[DFT (r2SCAN)] an O vacancy with added 2 H near the interface of amorphous La2O3 on amorphous SiO2, 1.6 Å into the amorphous SiO2 from interface 1 (remark: one site in one model; the defect moves or rebonds away from this site; the passivant doesn't stay bonded at the defect; binding against interstitial H probably comes from the glass's unlike sites, not an attraction; an unsure charge correction; its depth differs with its charge; not checked against measurements): binding energy (positive if bound) relative to 2 separate atoms of interstitial H 3.5 Å into the amorphous SiO2 (Fermi level at mid-gap of amorphous La2O3) = 1.46 eV